monoclinic silver orthovanadate, under biaxial strain of +3% in the (001) plane / DFT-r2SCAN / harmonic mean of the directional hole effective masses: 1.240 mₑ / E_strained − E_unstrained: 3.903 meV per atom / mean in-plane stress (negative in compression): 1.526 GPa